Simulation summary

r²SCAN+rVV10 with independent particles and HSE06's gap, where absorption reaches 1 per μm gives K2Na2BaP2 in R-3m (remark: by direct transitions alone, 0.13 eV above the indirect gap) an E(α = 1 μm⁻¹) of 1.66 eV. r2SCAN gives Li9Y in P4/nmm a ΔEf of 0.02 eV per atom. r²SCAN+rVV10 gives CsHgBi in P4/nmm a density of 7.72 g/cm3, an atomisation energy per atom of 1.71 eV per atom and an electronic DOS g(EF) of 0.355 per eV per atom. r²SCAN, static, by perturbation theory gives CsSbO2 in Pma2 a static Kurtz–Perry effective NLO coefficient dKP of 1.31 pm/V and a maximum co-polarised NLO coefficient d in the static limit of 3.09 pm/V. r2SCAN gives elpasolite Cs2NaBiCl6 a ΔEf of -1.88 eV per atom. r2SCAN predicts that V3Re3OsSi in R-3m has a ΔEf of -0.41 eV per atom. r²SCAN+rVV10 gives β-ThSi2 a ΔEf of -0.65 eV per atom. Measurements on ThSi2 (P6/mmm) find a formation enthalpy of -174.1 kJ/mol (hexagonal, 298 K). r2SCAN gives TiNb2 in Cmcm a ΔEf of 0.04 eV per atom. r²SCAN+rVV10 predicts that Cs2PtTe2 in Immm has a frequency of the lowest-lying optical mode of 33 1/cm and a highest phonon frequency at Γ with the non-analytical term correction of 184 1/cm. r2SCAN gives Y3Ni4In13 in Pm-3n a ΔEf of -0.39 eV per atom. r²SCAN+D4 predicts that HgNbO3 in P-1 has a ΔEf of -2.15 eV per atom. HSE06 gives LuAlF6 in Pca21 a theoretical Eg^dir of 8.70 eV. r2SCAN predicts that InSbBr6 in C2 has a largest principal effective mass of holes of 3.22 m_0, a vertical energy spacing from the valence band edge to the next band below of 0.95 eV, a minimum energy separation to the next conduction band for states near the CBM of 0.72 eV, a minimum splitting between the top two valence bands near the VBM of 0.80 eV, a magnitude of the exchange splitting of the conduction band edge of 0.00 eV and an abs(Ev↑ − Ev↓) of 0.00 eV. r²SCAN+rVV10 predicts that Ta2O5 in C2 has a density of 9.62 g/cm3, an energy above the convex hull of competing phases of 401 meV atom⁻¹ and an atomisation energy per atom of 7.15 eV per atom. Experiment gives Ta2O5 (rhombic) a cohesive energy of 7.1745 eV per atom (0 K). Experiment gives Ta2O5 (α, orthorhombic (low)) a density of 8.3 g/cm³. DD-r²SCANH with spin-orbit coupling predicts that NaNbSiO5 in Cc has a DD-r2SCANH minimum direct gap minus fundamental gap of 0.00 eV. DD-r²SCANH with spin-orbit coupling gives Hg2(CN2)Cl2 in P21/c a DD-r2SCANH minimum direct gap minus fundamental gap of 0.00 eV.